Compound & Symmetry & Theory & Remark & Net moment [μB per atom] & lab value \\
\hline
trigonal Zn3Cu2SiS6 & P31m & HSE06 & - & 0.0 & - \\
tetragonal Nb2CsGe2As2 & I4/mmm & r²SCAN+rVV10 & - & 0.0 & - \\
rhombohedral bismuth iron oxide & R3c & r²SCAN+U & - & 0.0 & BiFeO3 (perovskite): saturation moment per atom = 0.01 μB (in a saturating field, 5 K, weak ferromagnetism of canted antiferromagnet, epitaxial film, SQUID magnetometry) \\
MgZrRh2 & Fm-3m & PBEsol & - & 0.0 & - \\
tetragonal NiCa2NaCl3 & P4/mmm & r²SCAN+rVV10 & - & 0.0 & - \\
tetragonal VCo4N5 & I-4 & r2SCAN & - & 0.0 & - \\
monoclinic AlCsTe2 & C2/m & r²SCAN+rVV10 & - & 0.0 & - \\
monoclinic PaO4B & C2/m & r²SCAN+rVV10 & - & 0.0 & - \\
Sm3Y2Pt2Pb & Cmcm & r2SCAN & 4f moments left out & 0.0 & - \\
Ac2NTe & P4/nmm & PBEsol & - & 0.0 & - \\
YGa2 & P6/mmm & revTPSS & - & 0.0 & - \\
Li7Zn8N8 & F-43m & r2SCAN & - & 0.0 & - \\